r2SCAN run on Mg4Pt2Au3 intermetallic (C2/m, no. 12) finished: bare Drude plasma energy = 6.31 eV, minimum unscreened ħω_p over polarizations = 6.05 eV, −ε1/ε2 at 633 nm = 1.0, solar energy absorption of an opaque layer = 28 %, visible light transmission (VLT) through a 10 nm film = 32 %, hyperbolic window width = 0.00 eV
r2SCAN run on YScMg2Au4 intermetallic (R-3m, no. 166) finished: bare Drude plasma energy = 5.77 eV, minimum unscreened ħω_p over polarizations = 5.46 eV, lowest plasmon energy = 11.54 eV, −ε1/ε2 at 633 nm = 1.3, solar energy absorption of an opaque layer = 28 %, visible light transmission (VLT) through a 10 nm film = 48 %
r2SCAN run on CaZr4Ir5 intermetallic (P4/mmm, no. 123) finished: bare Drude plasma energy = 4.74 eV, minimum unscreened ħω_p over polarizations = 3.97 eV, lowest plasmon energy = 13.61 eV, −ε1/ε2 at 633 nm = 0.23, solar energy absorption of an opaque layer = 41 %, visible light transmission (VLT) through a 10 nm film = 39 %
r2SCAN run on HfTi4Ru5 intermetallic (P4/mmm, no. 123) finished: bare Drude plasma energy = 4.42 eV, minimum unscreened ħω_p over polarizations = 4.24 eV, lowest plasmon energy = 10.76 eV, solar energy absorption of an opaque layer = 44 %, visible light transmission (VLT) through a 10 nm film = 11 %, hyperbolic window width = 0.00 eV
r2SCAN+rVV10 run on Sr3AuSn3Bi2 intermetallic (P-62m, no. 189) finished: bare Drude plasma energy = 4.18 eV, minimum unscreened ħω_p over polarizations = 3.65 eV, lowest plasmon energy = 11.00 eV, solar energy absorption of an opaque layer = 43 %, visible light transmission (VLT) through a 10 nm film = 24 %, hyperbolic window width = 0.00 eV
r2SCAN run on SrCaPdSi3 (strontium calcium palladium silicide) (Fmmm, no. 69) finished: bare Drude plasma energy = 3.05 eV, minimum unscreened ħω_p over polarizations = 1.87 eV, lowest plasmon energy = 13.60 eV, solar energy absorption of an opaque layer = 56 %, visible light transmission (VLT) through a 10 nm film = 39 %, hyperbolic window width = 0.05 eV
r2SCAN run on LaIrGa2Al4 intermetallic (P4/mmm, no. 123) finished: bare Drude plasma energy = 4.63 eV, minimum unscreened ħω_p over polarizations = 4.00 eV, lowest plasmon energy = 14.87 eV, −ε1/ε2 at 633 nm = 0.07, solar energy absorption of an opaque layer = 41 %, visible light transmission (VLT) through a 10 nm film = 28 %
r2SCAN run on Ti5GaAl2 intermetallic (I4/mmm, no. 139) finished: bare Drude plasma energy = 3.25 eV, minimum unscreened ħω_p over polarizations = 2.53 eV, lowest plasmon energy = 16.56 eV, −ε1/ε2 at 633 nm = 0.10, solar energy absorption of an opaque layer = 41 %, visible light transmission (VLT) through a 10 nm film = 25 %